GaAs(110) with OH on every surface Ga and H on every surface As, one per atom, reaction O-H* + SiH3(NiPr2) → O-SiH3* + HNiPr2 (first ligand exchange), 1.35 nm² cell / transition-state theory on rev-vdW-DF2//r2SCAN+rVV10 (remark: r2SCAN+rVV10 missed its lab check on barriers) / log10(k/s⁻¹) from the adsorbed state at 100 °C: 4.9 / log10(k/s⁻¹) from the adsorbed state at 200 °C: 6.5 / log10(k/s⁻¹) from the adsorbed state at 300 °C: 7.5 / log10(k/s⁻¹) from the adsorbed state at 400 °C: 8.3
polar Pca2_1 Hf$_{0.5}$Zr$_{0.5}$O$_{2}$(001) slab between the (110) faces of two molybdenum electrodes shorted together, 8 cation planes thick, ordered alloy, bcc Mo strained to fit the film, abrupt single-domain model, polarization counted from cubic fluorite, with W in place of the metal of the electrode's first plane at its top interface, polarized toward the top interface / PBEsol with a finer k-mesh on r2SCAN+rVV10 geometries (remark: the same calculation in HSE06 missed its lab check) / electron injection barrier at the electrode from which the polarization points away: 1.33 eV / electron injection barrier at the electrode to which the polarization points: 1.75 eV / hole Schottky barrier height with polarization pointing away from the interface: 2.71 eV / E$_{F}$ − E$_{V}$ at the interface that the polarisation points towards: 2.30 eV
ZrSiO4 (I41/amd), P on Si's site next to P on Si's site, charge +1, spin 1/2, about Cs symmetry / DD-PBE0 on HSE06 geometries (remark: this charge is never the stable one) / N↑ − N↓ summed over all O atoms: 0.22 electrons / N↑ − N↓ summed over all P atoms: 0.01 electrons / N↑ − N↓ summed over all Si atoms: 0.02 electrons / N↑ − N↓ summed over all Zr atoms: 0.75 electrons
additional cobalt atom in the amorphous La$_{2}$O$_{3}$ matrix, charge +1, Fermi level at mid-gap, mean over cells' lowest sites / r2SCAN+rVV10 on r2SCAN geometries (remark: not checked against measurements; a learned potential made the glass; the glass settled further in some cells) / insertion energy relative to bulk Co: 0.12 eV / solution energy relative to a free Co atom: -4.77 eV
rutile TiO2 with 2 Ga for Ti and 1 W for Ti in 16 formula units, lowest arrangement found, stress-free, space group Fmm2 / r2SCAN+rVV10 (remark: not checked against measurements) / average bond length d$_{av}$ of Ti: 1.950 Å / shortest Ti–X bond (X = any bonded atom): 1.814 Å / effective coordination number (ECoN) of Ti: 5.9 / maximum atomic displacement of Ti relative to its ideal position: 0.17 Å / average bond length d$_{av}$ of Ga: 1.970 Å / shortest Ga–X bond (X = any bonded atom): 1.943 Å
wolfram (Im$\bar{3}$m), Ir diffusing by the vacancy mechanism, on W's site, paired with a vacancy of W / DFT-r2SCAN / Bader charge of Ir in the lowest-energy configuration: -1.27 e / magnetic moment of Ir in the lowest-energy state: 0 Bohr magnetons / defect-induced volume change upon relaxation, lowest-energy state: -7.1 Å3 / nearest iridium-tungsten separation in the lowest-energy state: 2.74 Å
monoclinic ZrO2 (P21/c), Ga on Zr's site next to Ta on Zr's site, in its lowest form at each charge / DD-r2SCAN (remark: not checked against measurements) / algebraically smallest eigenvalue of P$_{ij}$, the elastic dipole tensor, in the 0 charge state (positive if the crystal expands): -16.7 eV / intermediate principal elastic dipole component, charge 0 (sign convention: positive = expansive): -10.2 eV / elastic dipole tensor, max. principal value (q = 0, > 0 for expansion): -3.8 eV
encounter complex of the gas-phase protolysis RuOF₄ + (CH₃)₂NNH₂ → RuO(CH₃N(CH₃)NH)F₃ + HF, spin-zero state / ωB97M-V//ωB97X-D3(BJ) (remark: not checked against measurements) / relative enthalpy ΔH at 298 K (isolated reactants taken as zero): -122.0 kJ/mol